Calculated properties

| Formula | Space group | Theory | Result |
|---|---|---|---|
| RuB | I41md | PBEsol+DMFT | max. long-lived d moment (PM state) 0.076 μ_B; instantaneous d-shell moment (maximum over sites) 1.513 μ_B; quasiparticle mass enhancement 1.153 |
| Cd2CuZnO4 | P-42m | LDA+U | net spin moment 0.13 μB/atom |